DFT results

carbon (R-3m), started as R-3m (form 1) by AIREBO (force field) (remark: doubtful: it includes the strain energy of another functional's geometry) → energy difference ΔE with respect to the P63/mmc phase 0.85 meV per atom
boron nitride (Fm-3m) by DFT (LDA) (remark: doubtful: it includes the strain energy of another functional's geometry) → energy difference ΔE with respect to the P63/mmc phase 1655 meV per atom
cubic perovskite STO by LDA (VWN) (remark: doubtful: it includes the strain energy of another functional's geometry) → energy difference ΔE with respect to the P63/mmc phase -54.82 meV per atom
orthorhombic copper(II) selenide by DFT-PBEsol (remark: doubtful: it includes the strain energy of another functional's geometry) → energy difference ΔE with respect to the P63/mmc phase -10.69 meV per atom
β-dipotassium carbonate (C2/c) by rSCAN (remark: doubtful: it includes the strain energy of another functional's geometry) → energy difference ΔE with respect to the P63/mmc phase -12.97 meV per atom
titanium arsenide (Fm-3m) by PET-OMat-S (machine-learned potential) → energy difference ΔE with respect to the P63/mmc phase 96.19 meV per atom
TiGe (P6₃/mmc), started as wurtzite by PET-OMAD-S (machine-learned potential) → energy difference ΔE with respect to the P63/mmc phase 0.00 meV per atom
titanium phosphide (P-6m2) by DFT (r2SCAN) (remark: doubtful: it includes the strain energy of another functional's geometry) → energy difference ΔE with respect to the P63/mmc phase 67.97 meV per atom